Calculated properties

| Compound | Symmetry | System | Method | Remark | Surface energy [J m-2] |
|---|---|---|---|---|---|
| Na₂CdSiSe₄ | I-42m, No. 121 | (100) slab, t_film = 11.2 Å | HISS | doubtful: it includes the strain energy of another functional's geometry | 0.20 |
| Ag₂CuInSe₄ | I-42m, No. 121 | (100) slab, t_film = 10.7 Å | PBEsol | - | 0.35 |
| IrPt | P4/nmm, No. 129 | (100) slab, t_film = 9.6 Å | HISS+SOC | doubtful: it includes the strain energy of another functional's geometry | 2.76 |
| Ag₄TeO₅ | I4/m, No. 87 | (001) slab, t_film = 3.9 Å | PET-OMAD-S (machine-learned potential) | - | 0.58 |
| LaCo₂Ga₅ | Immm, No. 71 | (100) slab, t_film = 7.9 Å | SevenNet-l3i5 (machine-learned potential) | - | 1.04 |
| BaRhCu2 | R3m | (11-20) surface, 8.6 Å film | r2SCAN | - | 1.00 |
| In₂Ga₂N₃As | R3m, No. 160 | (11-20) slab, t_film = 8.9 Å | PBEsol | - | 0.79 |
| Fe₄Rh₅Zn | P4/mmm, No. 123 | (110) slab, t_film = 4.2 Å | HSE06 | doubtful: it includes the strain energy of another functional's geometry | 2.10 |